{"compound": "Si substituting for Ni at the (011) twin boundary in MnP-type NiSi", "system": "one antisite atom per 0.66 nm²", "method": "RPBE", "remark": "not checked against measurements", "ΔE_seg for the lowest-energy segregation site, bulk NiSi substitutional reference (negative = attractive) [eV]": -0.31}